Calculated properties

PET-OMat-S (machine-learned potential) predicts that rubidium tetrabromopalladate(II) [P4/mmm, #123] has a lowest ω_opt(Γ) (< 0 if imaginary) of 44.26 cm-1.
GFN1-xTB (tight binding) predicts that HfSi3C4 [P-4m2] has a lowest ω_opt(Γ) (< 0 if imaginary) of 96.26 cm-1.
GGA-PBEsol gives a 2D form of stannic sulfide (+1% uniaxial strain along the shortest lattice vector) a lowest ω_opt(Γ) (< 0 if imaginary) of 193.4 cm-1.
GGA-PBE gives NbNaS2 [P63/mmc, #194] (-1.5% (10-10) biaxial strain) a lowest ω_opt(Γ) (< 0 if imaginary) of 55.92 cm-1.
r²SCAN gives magnesium thioaluminate [Fd-3m, #227] a lowest ω_opt(Γ) (< 0 if imaginary) of 140.0 cm-1.
PET-OMat-S (machine-learned potential) predicts that Al6N5P [P3m1, #156] has a lowest ω_opt(Γ) (< 0 if imaginary) of 90.67 cm-1.
vdW-DF-cx gives LiAsBr4 [C2/m, #12] a lowest ω_opt(Γ) (< 0 if imaginary) of 54.96 cm-1.
SevenNet-0+D3(BJ) (machine-learned potential) gives GaAlAsSb [Pmm2] (-1% biaxial strain in the (001) plane) a lowest ω_opt(Γ) (< 0 if imaginary) of 74.32 cm-1.
GGA-PBE gives hcp gold [P63/mmc, #194] (+3.6% [1-100]/[0001] shear strain) a lowest ω_opt(Γ) (< 0 if imaginary) of 32.08 cm-1.
GGA-PBE predicts that CdZnO2 [P4/mmm] has a lowest ω_opt(Γ) (< 0 if imaginary) of -120.2 cm-1.
GGA-PBE predicts that RuO2 [P42/mnm] has a lowest ω_opt(Γ) (< 0 if imaginary) of 181.7 cm-1.
GGA-PBE predicts that Hf2Si2SeS [P4mm, #99] (+0.5% axial strain in the [001] direction) has a lowest ω_opt(Γ) (< 0 if imaginary) of 93.76 cm-1.
r²SCAN gives ordered GaAs0.875P0.125 [P3m1, #156] (-2.4% (0001) biaxial strain) a lowest ω_opt(Γ) (< 0 if imaginary) of 32.09 cm-1.
PBE+D3(BJ) predicts that MoSeTe [R3m, #160] (+2.4% (0001) biaxial strain, out-of-plane dimension fixed) has a lowest ω_opt(Γ) (< 0 if imaginary) of 136.2 cm-1.
r²SCAN predicts that ordered Si0.375Ge0.625 [Pmm2, #25] (-1.5% (100) biaxial strain) has a lowest ω_opt(Γ) (< 0 if imaginary) of 91.77 cm-1.
PET-OMat-S (machine-learned potential) predicts that Ni5Co6Cu [P3m1, #156] has a lowest ω_opt(Γ) (< 0 if imaginary) of 35.75 cm-1.
GFN1-xTB (tight binding) predicts that ordered AlP0.8As0.2 [I-4, #82] has a lowest ω_opt(Γ) (< 0 if imaginary) of 115.2 cm-1.
GGA-PBE gives InGaAlN3 [Imm2] a lowest ω_opt(Γ) (< 0 if imaginary) of -123.0 cm-1.
r²SCAN predicts that a sheet of HfS2 (on the lattice of PtS2) has a lowest ω_opt(Γ) (< 0 if imaginary) of 161.1 cm-1.
PBE+D3(BJ) gives elemental selenium [P3121, #152] (+2.4% (0001) biaxial strain, out-of-plane dimension fixed) a lowest ω_opt(Γ) (< 0 if imaginary) of 117.7 cm-1.
PBEsol+D3(BJ) gives a 2D form of boron antimonide a lowest ω_opt(Γ) (< 0 if imaginary) of 63.59 cm-1.
SevenNet-l3i5 (machine-learned potential) gives Nb2ZrPb3O9 [P4/mmm, #123] a lowest ω_opt(Γ) (< 0 if imaginary) of -93.12 cm-1.
When GaN (P63mc) is measured, the electronic permittivity is 5.35 (hexagonal, 298 K) and the refractive index is 2.6 (wurtzite, at 360 nm, near band-gap wavelength). DFT-LDA gives wurtzite GaN [P63mc] a lowest ω_opt(Γ) (< 0 if imaginary) of 139.9 cm-1, an average ε_∞ of 5.642 and a mean long-wavelength refractive index of 2.375.
MACE-MPA-0+D3(BJ) (machine-learned potential) predicts that trimagnesium diantimonide [P-3m1, #164] (-2.25% (0001) biaxial strain, out-of-plane dimension fixed) has a lowest ω_opt(Γ) (< 0 if imaginary) of 75.25 cm-1.
GGA-PBEsol gives MoP [P-6m2] (-2.4% biaxial strain in the (0001) plane) a lowest ω_opt(Γ) (< 0 if imaginary) of 418.3 cm-1.
PET-OMAD-S (machine-learned potential) predicts that GaBAs2 [R3m] has a lowest ω_opt(Γ) (< 0 if imaginary) of 76.95 cm-1.
MACE-MPA-0 (machine-learned potential) gives Bi2RuAlO6 [C2/m] a lowest ω_opt(Γ) (< 0 if imaginary) of -165.6 cm-1.
GGA-PBE predicts that Pb3SiO [Pm-3m, #221] has a lowest ω_opt(Γ) (< 0 if imaginary) of -91.23 cm-1.
GGA-PBEsol predicts that NbP [I41md] (-1% biaxial strain in the (001) plane) has a lowest ω_opt(Γ) (< 0 if imaginary) of 188.1 cm-1.
GGA-PBEsol gives cubic Laves phase Al2Ca a lowest ω_opt(Γ) (< 0 if imaginary) of 183.5 cm-1.
SevenNet-0 (machine-learned potential) predicts that PtCrAs [P-62m, #189] has a lowest ω_opt(Γ) (< 0 if imaginary) of -48.98 cm-1.
GGA-PBE predicts that Mg2SrAs2 [P-3m1, #164] has a lowest ω_opt(Γ) (< 0 if imaginary) of 103.3 cm-1 and an average ε_∞ of 8.853.